crystal & space group & system & theory & result & measured \\
\hline
CoNi$_3$Li$_4$O$_8$ & C2/m, no. 12 & - & r²SCAN & ρ$_{calc}$ 4.94 g cm⁻³; energy relative to competing phases 10 meV per atom; cohesive energy (E$_{coh}$) 4.58 eV/atom; density of states at the Fermi level 0.25 per eV per atom & - \\
tetragonal Cs2LiSb2Sc & P-4m2 & - & r²SCAN & ρ$_{calc}$ 4.25 g cm⁻³; energy relative to competing phases 14 meV per atom; cohesive energy (E$_{coh}$) 2.86 eV/atom & - \\
TlZr$_3$ & Pm$\bar{3}$n, no. 223 & - & r²SCAN & ρ$_{calc}$ 8.81 g cm⁻³; energy relative to competing phases -41 meV per atom; cohesive energy (E$_{coh}$) 4.96 eV/atom; density of states at the Fermi level 0.92 per eV per atom & - \\
SnPtCa & Pnma, no. 62 & - & r²SCAN & ρ$_{calc}$ 8.75 g cm⁻³; energy relative to competing phases -90 meV per atom; cohesive energy (E$_{coh}$) 4.68 eV/atom; density of states at the Fermi level 0.38 per eV per atom & - \\
ErRh4B4 & P42/nmc & - & GGA-PBE & ρ$_{calc}$ 9.83 g cm⁻³; energy relative to competing phases 9 meV per atom; density of states at the Fermi level 0.49 per eV per atom & - \\
Fe$_4$Br$_3$F$_5$ & P1, no. 1 & - & r2SCAN+rVV10 & ρ$_{calc}$ 4.19 g cm⁻³; energy relative to competing phases 76 meV per atom; cohesive energy (E$_{coh}$) 4.06 eV/atom & - \\
CsRbHfO3 & P21/m & - & r²SCAN & ρ$_{calc}$ 6.02 g cm⁻³; cohesive energy (E$_{coh}$) 5.42 eV/atom & - \\
FeCoCsO$_4$ & I$\bar{4}$, no. 82 & - & r²SCAN & ρ$_{calc}$ 3.76 g cm⁻³; energy relative to competing phases 28 meV per atom; cohesive energy (E$_{coh}$) 4.58 eV/atom & - \\
Rh$_5$Sm & P6/mmm, no. 191 & - & GGA-PBE & ρ$_{calc}$ 10.68 g cm⁻³; energy relative to competing phases 62 meV per atom; density of states at the Fermi level 1.33 per eV per atom & - \\
W$_2$NbO$_3$ & P4/mmm, no. 123 & - & r²SCAN & ρ$_{calc}$ 11.83 g cm⁻³; energy relative to competing phases 456 meV per atom; cohesive energy (E$_{coh}$) 6.64 eV/atom; density of states at the Fermi level 0.64 per eV per atom & - \\
MnCs$_2$F$_6$ & Fm$\bar{3}$m, no. 225 & - & r2SCAN+rVV10 & ρ$_{calc}$ 4.22 g cm⁻³; energy relative to competing phases -58 meV per atom; cohesive energy (E$_{coh}$) 4.21 eV/atom & density = 4.068 g/cm³ (K2PtCl6 type, X-ray density) \\
La2AgRuO6 & Pnnm & - & r²SCAN & ρ$_{calc}$ 6.36 g cm⁻³; cohesive energy (E$_{coh}$) 5.69 eV/atom & - \\
Cr$_2$Sc$_3$O$_3$Cl$_9$ & P$\bar{3}$, no. 147 & - & r2SCAN+rVV10 & ρ$_{calc}$ 3.09 g cm⁻³; energy relative to competing phases 2 meV per atom; cohesive energy (E$_{coh}$) 4.90 eV/atom & - \\
Al$_3$O$_4$F & Cc, no. 9 & - & r²SCAN & ρ$_{calc}$ 3.81 g cm⁻³; cohesive energy (E$_{coh}$) 6.21 eV/atom & - \\
Ni2TeSe3 & P21 & no spin & r²SCAN & ρ$_{calc}$ 7.27 g cm⁻³; cohesive energy (E$_{coh}$) 3.41 eV/atom; density of states at the Fermi level 0.599 per eV per atom & - \\
FeNa$_2$O$_3$ & C2/m, no. 12 & - & r²SCAN & ρ$_{calc}$ 3.85 g cm⁻³; cohesive energy (E$_{coh}$) 4.23 eV/atom & - \\
NaBH$_4$S$_4$ & Pc, no. 7 & - & r²SCAN & ρ$_{calc}$ 1.59 g cm⁻³; energy relative to competing phases -5 meV per atom; cohesive energy (E$_{coh}$) 3.31 eV/atom & - \\
V$_3$U$_2$P & P6$_3$/mmc, no. 194 & - & r²SCAN & ρ$_{calc}$ 11.27 g cm⁻³; cohesive energy (E$_{coh}$) 4.98 eV/atom; density of states at the Fermi level 1.55 per eV per atom & - \\
NiCo$_3$Mn$_2$Ge$_2$ & Pn$\bar{3}$m, no. 224 & - & r²SCAN & ρ$_{calc}$ 8.67 g cm⁻³; energy relative to competing phases -15 meV per atom; cohesive energy (E$_{coh}$) 4.43 eV/atom; density of states at the Fermi level 0.17 per eV per atom & - \\
Cu$_4$Bi$_5$S$_{10}$ & C2/m, no. 12 & - & r²SCAN & ρ$_{calc}$ 6.43 g cm⁻³; energy relative to competing phases 7 meV per atom; cohesive energy (E$_{coh}$) 3.34 eV/atom; density of states at the Fermi level 0.38 per eV per atom & density = 6.39 g/cm³ (single crystal, X-ray density, X-ray diffraction) \\
PtRb$_2$O$_2$ & Immm, no. 71 & without spin polarization & r²SCAN & ρ$_{calc}$ 6.95 g cm⁻³; cohesive energy (E$_{coh}$) 3.70 eV/atom & - \\
half-Heusler BiPtSc & - & - & r²SCAN & ρ$_{calc}$ 10.92 g cm⁻³; energy relative to competing phases -169 meV per atom; cohesive energy (E$_{coh}$) 5.06 eV/atom; density of states at the Fermi level 0.01 per eV per atom & - \\
RhLuH$_3$ & P4/nmm, no. 129 & - & r²SCAN & ρ$_{calc}$ 9.87 g cm⁻³; cohesive energy (E$_{coh}$) 3.91 eV/atom; density of states at the Fermi level 0.216 per eV per atom & - \\
KTeF$_7$ & Cmcm, no. 63 & - & r²SCAN & ρ$_{calc}$ 3.09 g cm⁻³; cohesive energy (E$_{coh}$) 3.38 eV/atom & - \\
GaNi$_3$ & Fm$\bar{3}$m, no. 225 & without spin polarization & r²SCAN & ρ$_{calc}$ 9.22 g cm⁻³; cohesive energy (E$_{coh}$) 4.42 eV/atom; density of states at the Fermi level 0.702 per eV per atom & - \\
CrCaNaH$_6$ & F$\bar{4}$3m, no. 216 & - & r²SCAN & ρ$_{calc}$ 2.13 g cm⁻³; cohesive energy (E$_{coh}$) 2.66 eV/atom & - \\
Li2MnSiO4 & P1 & - & r2SCAN+U & ρ$_{calc}$ 3.15 g cm⁻³ & - \\
Bi2O3 & Pnma & - & GGA-PBE & ρ$_{calc}$ 9.00 g cm⁻³; energy relative to competing phases 47 meV per atom; cohesive energy (E$_{coh}$) 4.03 eV/atom & Bi2O3 (P21/c): cohesive energy = 1735.6 kJ/mol (298 K, standard enthalpy of atomisation); Bi2O3 (α (bismite), P21/c): density = 9.371 g/cm³ (X-ray) \\
Na2CdGe & Cmcm & - & r²SCAN & ρ$_{calc}$ 3.78 g cm⁻³; cohesive energy (E$_{coh}$) 1.95 eV/atom; density of states at the Fermi level 0.09 per eV per atom & - \\
KAs & P212121 & - & r2SCAN+rVV10 & ρ$_{calc}$ 3.10 g cm⁻³; energy relative to competing phases -26 meV per atom; cohesive energy (E$_{coh}$) 2.58 eV/atom & - \\
demicheleite-(Cl) (BiSCl) & - & - & r2SCAN+rVV10 & ρ$_{calc}$ 5.95 g cm⁻³; energy relative to competing phases -36 meV per atom; cohesive energy (E$_{coh}$) 3.14 eV/atom & density = 6.04 g/cm³ (298 K, X-ray) \\
Ni$_3$Rb$_2$Se$_4$ & Fmmm, no. 69 & - & r2SCAN+rVV10 & ρ$_{calc}$ 5.10 g cm⁻³; energy relative to competing phases -47 meV per atom; cohesive energy (E$_{coh}$) 3.77 eV/atom & - \\